DFT results

Ce$_{2}$TeSeF$_{2}$ (No. 99) was studied in SevenNet-0 (machine-learned potential), where its volume equals 21.9 Å^3/atom.